LDA predicts that TiHfZrTaSe$_8$ (Cm, #8) (at p = 4 GPa) has a density of states within about 0.4 eV of the Fermi level of 0.365 states/eV per atom.
vdW-DF3-opt2 gives GePb$_8$C$_3$ (P3m1, #156) (+1% biaxial strain parallel to (0001)) a density of states within about 0.4 eV of the Fermi level of 0.425 states/eV per atom.
r²SCAN gives Fe$_2$Co$_5$Ni$_5$ (C2/m, #12) (-0.5% biaxial strain parallel to (010)) a density of states within about 0.4 eV of the Fermi level of 0.803 states/eV per atom, a spin polarisation near the Fermi level of -66.97 % and a largest spin moment on one atom of 2.983 μB.
LDA gives Pd$_4$ZnO$_8$ (R$\bar{3}$m, #166) a density of states within about 0.4 eV of the Fermi level of 0.553 states/eV per atom.
GFN1-xTB (tight binding) gives ZrTaMo2S8 (Pmm2) (+2% biaxial strain in the (010) plane, other dimensions held) (remark: doubtful: it relaxed to a cell whose proportions differ from the given one's by over 8%) a density of states within about 0.4 eV of the Fermi level of 0.625 states/eV per atom, an energy relative to the unstrained cell of 8.018 meV/atom and a mean in-plane stress, positive in tension of 3.333 GPa.
r²SCAN gives ZrTa2TiO8 (P2/m) (at 7.5 GPa) a density of states within about 0.4 eV of the Fermi level of 0.314 states/eV per atom, a spin polarisation near the Fermi level of 62.76 % and a largest spin moment on one atom of 0.868 μB.
GGA-PBEsol gives ScTiHf$_2$Pd$_{12}$ (I4/mmm, #139) a density of states within about 0.4 eV of the Fermi level of 0.182 states/eV per atom.
r²SCAN gives CoAg$_6$Cu$_5$ (Immm, #71) a density of states within about 0.4 eV of the Fermi level of 0.294 states/eV per atom, a spin polarisation near the Fermi level of -9.47 % and a largest spin moment on one atom of 2.010 μB.
HSE predicts that Li$_2$MgNi$_3$H$_9$ (P$\bar{3}$m1, #164) (+1.5% biaxial strain parallel to (0001)) has a density of states within about 0.4 eV of the Fermi level of 0.109 states/eV per atom.
LAK predicts that PdSiTe (Pca2$_1$, #29) (remark: doubtful: the average over energy may be far from the value at the Fermi level itself, and can even change the other way) has a density of states within about 0.4 eV of the Fermi level of 0.161 states/eV per atom.
LDA predicts that Cu$_2$CoGaSe$_4$ (Fmm2, #42) (moments aligned in the same direction) has a density of states within about 0.4 eV of the Fermi level of 0.615 states/eV per atom, a spin polarisation near the Fermi level of -16.79 % and a largest spin moment on one atom of 1.400 μB.
LDA predicts that CaPd4O8 (R-3m) (+3% biaxial strain in the (0001) plane) (remark: doubtful: the average over energy may be far from the value at the Fermi level itself, and can even change the other way) has a density of states within about 0.4 eV of the Fermi level of 0.714 states/eV per atom.
r²SCAN+SOC gives CoIn$_2$ (Fddd, #70) (ε_[001] = +0.75%, uniaxial) (remark: doubtful: the average over energy may be far from the value at the Fermi level itself, and can even change the other way) a density of states within about 0.4 eV of the Fermi level of 0.866 states/eV per atom.
r²SCAN-L gives Nb$_4$CoPt$_3$Al$_4$ (Pm, #6) a density of states within about 0.4 eV of the Fermi level of 0.619 states/eV per atom.
GGA-PBEsol predicts that MnFe$_3$Al$_2$ (P$\bar{3}$m1, #164) (remark: doubtful) has a density of states within about 0.4 eV of the Fermi level of 1.164 states/eV per atom, a spin polarisation near the Fermi level of 53.84 % and a largest spin moment on one atom of 2.156 μB.
LAK gives Ba$_2$AgGa$_2$O$_6$ (C2/m, #12) a density of states within about 0.4 eV of the Fermi level of 0.190 states/eV per atom.
r²SCAN gives Hf3TiFe8 (R3m) (remark: doubtful) a density of states within about 0.4 eV of the Fermi level of 0.507 states/eV per atom, a spin polarisation near the Fermi level of -4.96 % and a largest spin moment on one atom of 2.500 μB.
HISS predicts that Ca$_3$Nb$_2$TiO$_9$ (P$\bar{3}$m1, #164) has a density of states within about 0.4 eV of the Fermi level of 0.183 states/eV per atom.
GGA-PBEsol gives Ti$_2$NbCo$_8$Al (Fmmm, #69) (+1% biaxial strain parallel to (001)) a density of states within about 0.4 eV of the Fermi level of 1.074 states/eV per atom, an energy relative to the unstrained cell of 2.402 meV/atom and a mean in-plane stress, positive in tension of 3.197 GPa.
LDA+SOC predicts that Cs$_3$NiO$_2$ (P4$_2$/mnm, #136) has a density of states within about 0.4 eV of the Fermi level of 0.483 states/eV per atom, a largest spin moment on one atom of 0.736 μB and a largest orbital moment on one atom, in size of 0.088 μB.
LDA predicts that Sr$_2$PtAuGa$_{12}$ (I4/mmm, #139) has a density of states within about 0.4 eV of the Fermi level of 0.293 states/eV per atom.
r²SCAN gives Lu$_3$InN$_2$ (P6$_3$/mmc, #194) a density of states within about 0.4 eV of the Fermi level of 0.268 states/eV per atom.
GGA-PBEsol gives TaWZr$_2$S$_8$ (P3m1, #156) a density of states within about 0.4 eV of the Fermi level of 0.316 states/eV per atom.
rVV10 predicts that C$_{18}$H$_{10}$F$_2$N$_2$O$_4$ (P$\bar{1}$, #2) has a density of states within about 0.4 eV of the Fermi level of 0.091 states/eV per atom.